Computed values

cubic Co4InSe8 (space group #216), bismuth-on-indium substitution, 1 out of 4 / r2SCAN+SOC (remark: doubtful: it includes the strain energy of another functional's geometry) / substitution energy E_sub: 1.59 eV
tetragonal RhPd3 (space group #139), cobalt-on-palladium substitution (site 1 of 2), 1 out of 24 / DFT-r2SCAN / substitution energy E_sub: -0.10 eV
TiNb2C2 (space group C2/c), Zr substituting for Ti, 1 in 6 / BLYP (remark: doubtful: it includes the strain energy of another functional's geometry) / substitution energy E_sub: 0.17 eV
monoclinic Ga2AlAsSb2 (space group #8), germanium-on-aluminum substitution, 1 out of 6 / DFT-HSE06 (remark: doubtful: it includes the strain energy of another functional's geometry) / substitution energy E_sub: 1.65 eV
anti-CdI2-type ditantalum carbide, germanium-on-tantalum substitution, 1 out of 18 / DFT-HSE06 (remark: doubtful: it includes the strain energy of another functional's geometry) / substitution energy E_sub: 3.76 eV
Sn5Ge3O8 (space group Pmm2), Sb substituting for Sn (site 4 of 5), 1 in 10 / DFT-PBEsol (remark: doubtful: it includes the strain energy of another functional's geometry) / substitution energy E_sub: 1.32 eV
rhombohedral GaAl2BAs4 (space group #160), tin-on-gallium substitution, 1 out of 4 / optB88-vdW (remark: doubtful: it includes the strain energy of another functional's geometry) / substitution energy E_sub: 1.74 eV
theta-tantalum(III) nitride (space group #187), aluminum-on-tantalum substitution, 1 out of 18 / DFT-r2SCAN / substitution energy E_sub: 2.96 eV
stannite Cu2ZnSiTe4 (space group #121), silver-on-copper substitution, 1 out of 8 / DFT-r2SCAN / substitution energy E_sub: 0.21 eV
trigonal HfNiCuIn (space group #164), scandium-on-hafnium substitution, 1 out of 8 / DFT-HSE06 (remark: doubtful: it includes the strain energy of another functional's geometry) / substitution energy E_sub: -0.37 eV
trigonal In3AlAsSb3 (space group #156), silicon-on-arsenic substitution, 1 out of 4 / DFT-r2SCAN / substitution energy E_sub: 1.43 eV
tetragonal Rh3NiZn4 (space group #123), iridium-on-rhodium substitution (8-fold site), 1 out of 12 / TM (remark: doubtful: it includes the strain energy of another functional's geometry) / substitution energy E_sub: 0.52 eV
B2 PdCu, titanium-on-palladium substitution, 1 out of 16 / DFT-PBEsol / substitution energy E_sub: -1.25 eV
cubic Rb2LaOsO6 (space group #225), barium-on-lanthanum substitution, 1 out of 4 / DFT-r2SCAN (remark: doubtful) / substitution energy E_sub: 2.86 eV
CoPd3Ni4 (space group C2/m), Fe substituting for Co, 1 in 4 / MACE-MPA-0 (machine-learned potential) / substitution energy E_sub: -0.41 eV
cubic TaRuCoZn (space group #216), platinum-on-ruthenium substitution, 1 out of 8 / BEEF-vdW / substitution energy E_sub: 0.02 eV
orthorhombic Hf3CP (space group #63), boron-on-carbon substitution, 1 out of 6 / DFT-PBEsol / substitution energy E_sub: 1.00 eV
rhombohedral SrCdSbBr (space group #166), selenium-on-antimony substitution, 1 out of 8 / r2SCAN+D3(BJ) / substitution energy E_sub: -0.38 eV
CaMg8Y3 (space group P3m1), La substituting for Y (next to 3 Ca, 12 Mg and 1 Y), 1 in 9 / DFT-PBEsol / substitution energy E_sub: -0.06 eV
tetragonal MgCu2Zn4 (space group #139), gallium-on-magnesium substitution, 1 out of 4 / DFT-HSE06 (remark: doubtful: it includes the strain energy of another functional's geometry) / substitution energy E_sub: 0.69 eV
LaZnSbS (space group R-3m), Hf substituting for La, 1 in 8 / DFT-r2SCAN / substitution energy E_sub: 2.82 eV
tetragonal ScHfN2 (space group #123), titanium-on-hafnium substitution, 1 out of 8 / DFT-HSE06 / substitution energy E_sub: 0.31 eV
triclinic ordered Ge1.5Si2.5C3 (space group #1), nitrogen-on-carbon substitution (site 6 of 6), 1 out of 12 / DFT-r2SCAN (remark: doubtful) / substitution energy E_sub: -0.03 eV
AlB3P3As (space group Pm), Se substituting for As, 1 in 8 / SCAN+rVV10 (remark: doubtful: it includes the strain energy of another functional's geometry) / substitution energy E_sub: 1.21 eV